PET-OMAD-S (machine-learned potential) gives orthorhombic magnesium silicon nitride(010) surface (Pna21) (9.7 Å thick film) a γ_surf of 2.08 J/m^2. MACE-MPA-0 (machine-learned potential) predicts that indium monophosphide(110) surface (6.3 Å thick film) has a γ_surf of 0.57 J/m^2. In the lab, it shows a surface energy of 0.86 J/m² (single crystal, (110) face, indentation bend fracture). r²SCAN gives tetragonal NbW4(110) surface (I4/mmm) (4.5 Å thick film) a γ_surf of 3.22 J/m^2. r²SCAN predicts that CuPt-ordered In0.5Ga0.5As(11-20) surface (8.3 Å thick film) (remark: doubtful: it includes the strain energy of another functional's geometry) has a γ_surf of 0.57 J/m^2. MACE-MPA-0 (machine-learned potential) gives the (11-20) surface of HfZrN2 (P-6m2) (6.3 Å film) a γ_surf of 2.19 J/m^2. DFT-LDA predicts that tetragonal BiYO2Te(100) surface (I4mm) (7.8 Å thick film) has a γ_surf of 0.92 J/m^2. PBE+D3(BJ) predicts that rhombohedral InB3P2Sb2(11-20) surface (R3m) (5.6 Å thick film) (remark: doubtful: it includes the strain energy of another functional's geometry) has a γ_surf of 1.01 J/m^2. DFT-LDA gives rhombohedral GaAlO3(0001) surface (R-3) (8.8 Å thick film) (remark: doubtful: it includes the strain energy of another functional's geometry) a γ_surf of 1.31 J/m^2. GGA-PBEsol gives the (010) surface of WSiC2 (Pmn21) (19.9 Å film) (remark: doubtful: the cells may differ in a second way, such as a distortion that only some of them made, so their differences needn't come from the stated change) a γ_surf of 2.98 J/m^2. revPBE gives trigonal nickel disilicide(0001) surface (P-3m1) (5.3 Å thick film) (remark: doubtful: it includes the strain energy of another functional's geometry) a γ_surf of 1.41 J/m^2. PET-OMat-S (machine-learned potential) gives tetragonal Ag2CoSn(100) surface (P4/nmm) (6.1 Å thick film) a γ_surf of 0.91 J/m^2. revPBE gives hexagonal Hf2N2S(11-20) surface (P63/mmc) (3.6 Å thick film) (remark: doubtful: it includes the strain energy of another functional's geometry) a γ_surf of 1.24 J/m^2. PET-OMAD-S (machine-learned potential) predicts that rhombohedral ordered In0.4Al0.6As(11-20) surface (R3m) (6.2 Å thick film) has a γ_surf of 0.67 J/m^2. DFT-LDA predicts that alpha-tellurium(IV) oxide(001) surface (P41212) (9.3 Å thick film) (remark: doubtful: it includes the strain energy of another functional's geometry) has a γ_surf of 0.77 J/m^2. PET-OMat-S (machine-learned potential) predicts that orthorhombic Mn2Ru3(001) surface (Immm) (19.9 Å thick film) (remark: not the ground state) has a γ_surf of 2.72 J/m^2. GGA-PBE gives the (10-10) surface of CoNi2Al3 (P-3m1) (14.0 Å film) (remark: doubtful: it includes the strain energy of another functional's geometry) a γ_surf of 2.13 J/m^2. GGA-PBE predicts that monoclinic TaGeSi(001) surface (C2) (6.7 Å thick film) (remark: doubtful: it includes the strain energy of another functional's geometry) has a γ_surf of 1.98 J/m^2. EAM (force field) gives the (001) surface of W2Mo (I4/mmm) (18.9 Å film) a γ_surf of 3.21 J/m^2. r²SCAN gives L10 PdNi(110) surface (P4/mmm) (5.6 Å thick film) (remark: doubtful: it includes the strain energy of another functional's geometry) a γ_surf of 1.93 J/m^2. SevenNet-0 (machine-learned potential) gives monoclinic VNbO4(010) surface (P21/c) (9.4 Å thick film) a γ_surf of 0.81 J/m^2. GGA-PBE gives the (11-20) surface of TiSiC2 (P63mc) (6.3 Å film) (remark: doubtful: it includes the strain energy of another functional's geometry) a γ_surf of 1.86 J/m^2. PET-OMat-S (machine-learned potential) gives trigonal In2AlSb3(11-20) surface (P3m1) (4.5 Å thick film) a γ_surf of 0.33 J/m^2. MACE-MPA-0 (machine-learned potential) gives hexagonal CoCu(11-20) surface (P-6m2) (6.2 Å thick film) a γ_surf of 1.82 J/m^2. GGA-PBEsol gives rhombohedral ordered CsBr0.5Cl0.5(11-20) surface (R-3m) (5.0 Å thick film) a γ_surf of 0.16 J/m^2.